First-principles data

With SOGGA, we obtain for Co3 Pt8 (C2/m, no. 12) (remark: doubtful: it includes the strain energy of another functional's geometry) a formation energy per atom of 0.0 eV atom⁻¹. Calculations on Bi1 Co1 La4 Sb1 (Amm2, no. 38) with DFT (PBEsol) yield a DOS within ~0.2 eV of EF of 0.748 states/eV per atom. Calculations on C7H7BrO4 (P-1, no. 2) with PBEsol+D3 (remark: doubtful: it includes the strain energy of another functional's geometry) yield a formation energy per atom of -0.5 eV atom⁻¹. With HSE06 hybrid DFT, we obtain for Al3 Ga2 P8 Sc3 (Cmm2, no. 35) (+1.6% biaxial strain in (001), no Poisson relaxation) a computed direct band gap of 1.754 eV.